Simulation summary

amorphous GeO2, one N2 molecule | transition-state theory on r²SCAN on r²SCAN+rVV10 geometries (remark: not checked against measurements; a learned potential made the glass; uncertain by an order of magnitude or more; a real film may be far more permeable; in some cells the top is approximate, as no saddle converged) | log10 of the permeability in mol/(m s Pa) (dilute gas, 25 °C, median over 5 cells) -31.6 | log10 of the permeability in mol/(m s Pa) (dilute gas, 200 °C, median over 5 cells) -25.5 | log10 of the permeability in mol/(m s Pa) (dilute gas, 400 °C, median over 5 cells) -22.3
a-GeSe₂, one Ne atom | transition-state theory on PBE0-D3(BJ) on r²SCAN+rVV10 geometries (remark: not checked against measurements; a learned potential made the glass; uncertain by an order of magnitude or more; a real film may be far more permeable; in some cells the top is approximate, as no saddle converged) | log10 of the permeability in mol/(m s Pa) (dilute gas, 25 °C, median over 5 cells) -20.5 | log10 of the permeability in mol/(m s Pa) (dilute gas, 200 °C, median over 5 cells) -18.0 | log10 of the permeability in mol/(m s Pa) (dilute gas, 400 °C, median over 5 cells) -16.6
a-SnO₂, one Kr atom, at one cell's bottleneck, in a ring of 5 Sn and 5 O atoms, centred 1.64 Å from the nearest atom of the undisturbed glass, closest contact Kr to O 2.59 Å | transition-state theory on r²SCAN+rVV10 (remark: not checked against measurements; a learned potential made the glass; bonds of the glass change; uncertain by an order of magnitude or more; a real film may be far more permeable) | log10 of the permeability in mol/(m s Pa) (that cell's, dilute gas, 25 °C) -94.3 | log10 of the permeability in mol/(m s Pa) (that cell's, dilute gas, 200 °C) -64.8 | log10 of the permeability in mol/(m s Pa) (that cell's, dilute gas, 400 °C) -49.9
a-GeSe, one H2 molecule, at one cell's bottleneck, in a ring of 9 Ge and 4 Se atoms, centred 1.87 Å from the nearest atom of the undisturbed glass, closest contact H to Se 2.27 Å | transition-state theory on r²SCAN+rVV10 (remark: not checked against measurements; a learned potential made the glass; uncertain by an order of magnitude or more; a real film may be far more permeable) | log10 of the permeability in mol/(m s Pa) (that cell's, dilute gas, 25 °C) -26.8 | log10 of the permeability in mol/(m s Pa) (that cell's, dilute gas, 200 °C) -21.8 | log10 of the permeability in mol/(m s Pa) (that cell's, dilute gas, 400 °C) -19.2
amorphous Y2Si2O7, one He atom | transition-state theory on rev-vdW-DF2 on r²SCAN+rVV10 geometries (remark: not checked against measurements; a learned potential made the glass; uncertain by an order of magnitude or more; a real film may be far more permeable) | log10 of the permeability in mol/(m s Pa) (dilute gas, 25 °C, median over 5 cells) -36.6 | log10 of the permeability in mol/(m s Pa) (dilute gas, 200 °C, median over 5 cells) -28.1 | log10 of the permeability in mol/(m s Pa) (dilute gas, 400 °C, median over 5 cells) -23.8 | log10 of the permeability in mol/(m s Pa) (dilute gas, 900 °C, median over 5 cells) -19.3
Si₄₄O₆₆ model of amorphous SiOₓ with x = 1.5, one triplet O2 molecule, at one cell's bottleneck, in a ring of 6 Si and 6 O atoms, centred 1.99 Å from the nearest atom of the undisturbed glass, closest contact O to O 2.37 Å | transition-state theory on r²SCAN+rVV10 (remark: not checked against measurements; the glass is a bond-switching model; the search can miss sites where the gas takes an electron or reacts; uncertain by an order of magnitude or more; a real film may be far more permeable) | log10 of the permeability in mol/(m s Pa) (that cell's, dilute gas, 25 °C) -34.5 | log10 of the permeability in mol/(m s Pa) (that cell's, dilute gas, 200 °C) -27.5 | log10 of the permeability in mol/(m s Pa) (that cell's, dilute gas, 400 °C) -23.8 | log10 of the permeability in mol/(m s Pa) (that cell's, dilute gas, 900 °C) -20.0
a-As₂Se₃, one H2O molecule, at the bottleneck of one simulation cell, centered 2.07 Å from the nearest atom of the unperturbed glass, shortest guest–host contact H···Se 2.15 Å | transition-state theory on r²SCAN+rVV10 (remark: not checked against measurements; a learned potential made the glass; one of the path's saddles is unconfirmed, so the barrier may be too low; a lower path may be missing; uncertain by an order of magnitude or more; a real film may be far more permeable) | log10 of the permeability in mol/(m s Pa) (that cell's, dilute gas, 200 °C) -20.4 | log10 of the permeability in mol/(m s Pa) (that cell's, dilute gas, 400 °C) -18.9
a-Ta₂O₅, one triplet O2 molecule | transition-state theory on r²SCAN on r²SCAN+rVV10 geometries (remark: not checked against measurements; a learned potential made the glass; the search can miss sites where the gas takes an electron or reacts; uncertain by an order of magnitude or more; a real film may be far more permeable; in some cells the barrier is only a lower bound for its path, or one of the path's saddles is unconfirmed, so the barrier may be too low, or a lower path may be missing, or the gas only turns or shifts at the saddle, or the top is approximate, as no saddle converged) | log10 of the permeability in mol/(m s Pa) (dilute gas, 25 °C, median over 5 cells) -56.1 | log10 of the permeability in mol/(m s Pa) (dilute gas, 200 °C, median over 5 cells) -41.2 | log10 of the permeability in mol/(m s Pa) (dilute gas, 400 °C, median over 5 cells) -33.6
a-MgAl₂O₄, one triplet O2 molecule | transition-state theory on r²SCAN on r²SCAN+rVV10 geometries (remark: not checked against measurements; a learned potential made the glass; the search can miss sites where the gas takes an electron or reacts; for the intact gas, which may also react with the glass; uncertain by an order of magnitude or more; a real film may be far more permeable; in some cells the gas is partly an ion, which semilocal DFT favours, or some of the gas's spin passes to the glass, or one of the path's saddles is unconfirmed, so the barrier may be too low, or a lower path may be missing, or what the saddle joins is unconfirmed, or another electronic state may be lower, or the top is approximate, as no saddle converged, or the gas reacts beyond the saddle, or the barrier is only a lower bound for its path) | log10 of the permeability in mol/(m s Pa) (dilute gas, 25 °C, median over 5 cells) -75.3 | log10 of the permeability in mol/(m s Pa) (dilute gas, 200 °C, median over 5 cells) -53.3 | log10 of the permeability in mol/(m s Pa) (dilute gas, 400 °C, median over 5 cells) -42.1
a-In₂O₃, one He atom, at one cell's bottleneck, in a ring of 4 In and 4 O atoms, centred 1.68 Å from the nearest atom of the undisturbed glass, closest contact He to O 2.03 Å | transition-state theory on r²SCAN+rVV10 (remark: not checked against measurements; a learned potential made the glass; a lower path may be missing; uncertain by an order of magnitude or more; a real film may be far more permeable) | log10 of the permeability in mol/(m s Pa) (that cell's, dilute gas, 25 °C) -48.1 | log10 of the permeability in mol/(m s Pa) (that cell's, dilute gas, 200 °C) -35.2 | log10 of the permeability in mol/(m s Pa) (that cell's, dilute gas, 400 °C) -28.7
a-WO₃, one N2 molecule, at the bottleneck of one simulation cell, centered 3.27 Å from the nearest atom of the unperturbed glass, shortest guest–host contact N···O 3.15 Å | transition-state theory on r²SCAN+rVV10 (remark: not checked against measurements; a learned potential made the glass; its cells are open ones, with large voids; the gas only turns or shifts at the saddle; a lower path may be missing; the top is approximate, as no saddle converged; uncertain by an order of magnitude or more; a real film may be far more permeable) | log10 of the permeability in mol/(m s Pa) (that cell's, dilute gas, 25 °C) -10.9 | log10 of the permeability in mol/(m s Pa) (that cell's, dilute gas, 200 °C) -11.6 | log10 of the permeability in mol/(m s Pa) (that cell's, dilute gas, 400 °C) -11.8
organosilicate glass (SiCOH) with one methyl group to each Si (modelled as Si22C22O33H66), one Kr atom | transition-state theory on rev-vdW-DF2 on r²SCAN+rVV10 geometries (remark: not checked against measurements; the glass is a bond-switching model; uncertain by an order of magnitude or more; a real film may be far more permeable; in some cells the gas only turns or shifts at the saddle, or the top is approximate, as no saddle converged, or what the saddle joins is unconfirmed, or the barrier is only a lower bound for its path, or one of the path's saddles is unconfirmed, so the barrier may be too low) | log10 of the permeability in mol/(m s Pa) (dilute gas, 25 °C, median over 5 cells) -21.9 | log10 of the permeability in mol/(m s Pa) (dilute gas, 200 °C, median over 5 cells) -19.0 | log10 of the permeability in mol/(m s Pa) (dilute gas, 400 °C, median over 5 cells) -17.4